Calculated properties

When TiMo₃Ga₂C₂ (112̄0) (P3m1) (6.1 Å film) is calculated with DFT-HSE06, the computed bandgap energy is 0.00 eV.

We ran DFT-r2SCAN on Nb₇WCo₁₆ (P4̄3m) and found that its computed bandgap energy is 0.00 eV.

We ran mBEEF on LaPdAlGaGe (C2) and found that its computed bandgap energy is 0.00 eV.

We ran DFT-PBEsol on the (010) surface of Rb2CaZn2Se4 (C2/m) (6.2 Å film) and found that its computed bandgap energy is 0.60 eV.

We ran HSE06@PBE on trigonal K₂GeF₆ and found that its computed bandgap energy is 8.46 eV.

We ran HSE12s on SrSnS₂ (010) (P2₁/m) (4.1 Å film) and found that its computed bandgap energy is 2.53 eV.

As measured, bulk AlSb (zincblende, F-43m) has a band gap of 1.6 eV (0 K). When AlSb (100) (P4₂/mnm) (11.2 Å film) is calculated with HISS+SOC, the computed bandgap energy is 0.77 eV.

We ran DFT-HSE06 on SrCuInSe3 (P21/m) and found that its computed bandgap energy is 1.11 eV.

We ran GW (G₀W₀@r²SCAN) on Ca₂AsI (R3̄m) and found that its computed bandgap energy is 2.75 eV.

When Nb₂TaW₆ (C2/m) is calculated with DFT-PBEsol, the computed bandgap energy is 0.00 eV.

We ran DFT-HSE06 on MnSeTe (P3m1) and found that its computed bandgap energy is 0.00 eV.

We ran DFT-HSE06 on BaIrP (010) (Cmce) (7.7 Å film) (remark: doubtful) and found that its computed bandgap energy is 0.24 eV.